{"formula": "O vacancy complexed with added hydrogen near the interface of an Al2O3 film with its Si(001) substrate", "case": "0.2 Å into the amorphous Al2O3 from interface 1, the upper (001) face of Si against Al2O3", "xc": "HSE06 hybrid DFT", "remark": "one site in one model; not checked against measurements", "binding energy (positive if bound) relative to interstitial H 6.4 Å into the amorphous Al2O3 (Fermi level at the VBM of Si) [eV]": -0.26, "binding energy (positive if bound) relative to interstitial H 6.4 Å into the amorphous Al2O3 (Fermi level at mid-gap of Si) [eV]": -0.26}